DFT results

[r²SCAN+rVV10] beta-KrF2: electron density-of-states effective mass = 8.34 m_0, density of states effective mass of holes m_dh = 2.41 m_0, smallest splitting between the lowest and next conduction bands near the conduction band minimum = 0.00 eV, electron effective mass in the lightest direction = 0.85 m_0, largest principal value of the conduction-band effective mass tensor = 11.7 m_0, energy separation between the CBM and the opposite-spin conduction band edge = 0.00 eV
[r2SCAN] Ba3As2S6 [R3c]: electron density-of-states effective mass = 6.07 m_0, density of states effective mass of holes m_dh = 1.90 m_0, smallest splitting between the lowest and next conduction bands near the conduction band minimum = 0.03 eV, electron effective mass in the lightest direction = 2.08 m_0, largest principal value of the conduction-band effective mass tensor = 2.44 m_0, energy separation between the CBM and the opposite-spin conduction band edge = 0.00 eV
[r²SCAN+rVV10, without spin-orbit coupling, at 300 K] cubic Cs2Ge2Se5 [#215]: electron density-of-states effective mass = 0.62 m_0, density of states effective mass of holes m_dh = 16.28 m_0
[r²SCAN+rVV10] Ag3InF6 [P-31c]: electron density-of-states effective mass = 0.45 m_0, density of states effective mass of holes m_dh = 20.53 m_0, smallest splitting between the lowest and next conduction bands near the conduction band minimum = 1.78 eV, electron effective mass in the lightest direction = 0.42 m_0, largest principal value of the conduction-band effective mass tensor = 0.54 m_0, energy separation between the CBM and the opposite-spin conduction band edge = 0.00 eV
[r²SCAN+rVV10] rhombohedral BeGa2O4 [#148]: electron density-of-states effective mass = 0.38 m_0, density of states effective mass of holes m_dh = 10.53 m_0, smallest splitting between the lowest and next conduction bands near the conduction band minimum = 2.49 eV, electron effective mass in the lightest direction = 0.37 m_0, largest principal value of the conduction-band effective mass tensor = 0.39 m_0, energy separation between the CBM and the opposite-spin conduction band edge = 0.00 eV
[r2SCAN] triclinic Ga(OH)2F [#2]: electron density-of-states effective mass = 0.42 m_0, density of states effective mass of holes m_dh = 5.37 m_0, smallest splitting between the lowest and next conduction bands near the conduction band minimum = 2.39 eV, electron effective mass in the lightest direction = 0.41 m_0, largest principal value of the conduction-band effective mass tensor = 0.44 m_0, energy separation between the CBM and the opposite-spin conduction band edge = 0.00 eV
[r2SCAN] wurtzite-stannite Cu2MgSiS4: electron density-of-states effective mass = 0.29 m_0, density of states effective mass of holes m_dh = 1.61 m_0, smallest splitting between the lowest and next conduction bands near the conduction band minimum = 0.38 eV, electron effective mass in the lightest direction = 0.26 m_0, largest principal value of the conduction-band effective mass tensor = 0.36 m_0, energy separation between the CBM and the opposite-spin conduction band edge = 0.00 eV
[a calculation of effective masses (r²SCAN on HSE06's structure, without spin-orbit coupling)] orthorhombic Pb3Al4O9 [#35]: electron density-of-states effective mass = 0.41 m_0, density of states effective mass of holes m_dh = 2.57 m_0, average hole effective mass = 2.62 m_0, smallest splitting between the lowest and next conduction bands near the conduction band minimum = 0.41 eV, electron effective mass in the lightest direction = 0.37 m_0, largest principal value of the conduction-band effective mass tensor = 0.46 m_0
[a calculation of effective masses (r²SCAN on HSE06's structure, without spin-orbit coupling)] wurtzite BN: electron density-of-states effective mass = 0.66 m_0, density of states effective mass of holes m_dh = 1.49 m_0, average hole effective mass = 0.92 m_0, electron effective mass in the lightest direction = 0.30 m_0, largest principal value of the conduction-band effective mass tensor = 0.50 m_0, energy separation between the CBM and the opposite-spin conduction band edge = 0.00 eV
[r²SCAN+rVV10] orthorhombic GaVI2Br [#63]: electron density-of-states effective mass = 1.36 m_0, density of states effective mass of holes m_dh = 11.64 m_0, smallest splitting between the lowest and next conduction bands near the conduction band minimum = 0.66 eV, electron effective mass in the lightest direction = 0.56 m_0, largest principal value of the conduction-band effective mass tensor = 10.77 m_0, energy separation between the CBM and the opposite-spin conduction band edge = 0.00 eV
[r²SCAN+rVV10, without spin-orbit coupling, at 300 K] monoclinic Cs2GeSe3 [#12]: electron density-of-states effective mass = 1.83 m_0, density of states effective mass of holes m_dh = 2.16 m_0
[r²SCAN, without spin-orbit coupling, at 300 K] rhombohedral AlCrO3 [#161]: electron density-of-states effective mass = 4.50 m_0, density of states effective mass of holes m_dh = 9.36 m_0
[r2SCAN] monoclinic SrCaNd2Ga2O8 [#4]: electron density-of-states effective mass = 0.72 m_0, density of states effective mass of holes m_dh = 9.52 m_0, average effective mass of holes with the r²SCAN functional = 3.58 m_0, smallest splitting between the lowest and next conduction bands near the conduction band minimum = 0.12 eV, electron effective mass in the lightest direction = 0.59 m_0, largest principal value of the conduction-band effective mass tensor = 1.01 m_0
[a calculation of effective masses (r²SCAN on HSE06's structure, without spin-orbit coupling)] orthorhombic BeSiN2 [#29]: electron density-of-states effective mass = 0.46 m_0, density of states effective mass of holes m_dh = 3.15 m_0, average hole effective mass = 1.87 m_0, smallest splitting between the lowest and next conduction bands near the conduction band minimum = 0.00 eV, electron effective mass in the lightest direction = 0.39 m_0, largest principal value of the conduction-band effective mass tensor = 0.53 m_0
[r²SCAN+rVV10] triclinic Zn3(BO3)2 [#2]: electron density-of-states effective mass = 0.45 m_0, density of states effective mass of holes m_dh = 6.10 m_0, smallest splitting between the lowest and next conduction bands near the conduction band minimum = 1.71 eV, electron effective mass in the lightest direction = 0.44 m_0, largest principal value of the conduction-band effective mass tensor = 0.46 m_0, energy separation between the CBM and the opposite-spin conduction band edge = 0.00 eV
[a calculation of effective masses (r²SCAN on HSE06's structure, without spin-orbit coupling)] monoclinic Be2Si3CN4 [#4]: electron density-of-states effective mass = 0.84 m_0, density of states effective mass of holes m_dh = 1.59 m_0, average hole effective mass = 1.12 m_0, smallest splitting between the lowest and next conduction bands near the conduction band minimum = 0.01 eV, electron effective mass in the lightest direction = 0.37 m_0, largest principal value of the conduction-band effective mass tensor = 0.77 m_0
[r2SCAN] chalcopyrite CuAlS2: electron density-of-states effective mass = 0.51 m_0, density of states effective mass of holes m_dh = 1.46 m_0, smallest splitting between the lowest and next conduction bands near the conduction band minimum = 0.03 eV, electron effective mass in the lightest direction = 0.34 m_0, largest principal value of the conduction-band effective mass tensor = 0.70 m_0, energy separation between the CBM and the opposite-spin conduction band edge = 0.00 eV; vs observed: electron mass 0.12 m_e (single crystal, exciton reflectivity analysis)
[r²SCAN, without spin-orbit coupling, at 300 K] triclinic Tl4ZrO4 [#2]: electron density-of-states effective mass = 2.31 m_0, density of states effective mass of holes m_dh = 2.91 m_0
[r2SCAN] 8H-SiC [P63mc]: electron density-of-states effective mass = 0.88 m_0, density of states effective mass of holes m_dh = 2.40 m_0, smallest splitting between the lowest and next conduction bands near the conduction band minimum = 0.08 eV, electron effective mass in the lightest direction = 0.34 m_0, largest principal value of the conduction-band effective mass tensor = 0.62 m_0, energy separation between the CBM and the opposite-spin conduction band edge = 0.00 eV; vs observed: SiC (alpha, wurtzite, P63mc): electron mass 0.6 m_e (300 K)
[r²SCAN+rVV10] monoclinic InAsO4 [#12]: electron density-of-states effective mass = 0.27 m_0, density of states effective mass of holes m_dh = 4.18 m_0, smallest splitting between the lowest and next conduction bands near the conduction band minimum = 2.80 eV, electron effective mass in the lightest direction = 0.27 m_0, largest principal value of the conduction-band effective mass tensor = 0.29 m_0, energy separation between the CBM and the opposite-spin conduction band edge = 0.00 eV
[r²SCAN+rVV10] orthorhombic LiSbO3 [#52]: electron density-of-states effective mass = 0.44 m_0, density of states effective mass of holes m_dh = 3.40 m_0, smallest splitting between the lowest and next conduction bands near the conduction band minimum = 1.91 eV, electron effective mass in the lightest direction = 0.39 m_0, largest principal value of the conduction-band effective mass tensor = 0.56 m_0, energy separation between the CBM and the opposite-spin conduction band edge = 0.00 eV
[r²SCAN, without spin-orbit coupling, at 300 K] monoclinic Ag2HgGeS4 [#7]: electron density-of-states effective mass = 0.14 m_0, density of states effective mass of holes m_dh = 1.39 m_0
[r2SCAN] monoclinic ordered Ge0.75Si0.25O2 [#14]: electron density-of-states effective mass = 0.32 m_0, density of states effective mass of holes m_dh = 1.36 m_0, smallest splitting between the lowest and next conduction bands near the conduction band minimum = 2.09 eV, electron effective mass in the lightest direction = 0.28 m_0, largest principal value of the conduction-band effective mass tensor = 0.36 m_0, energy separation between the CBM and the opposite-spin conduction band edge = 0.00 eV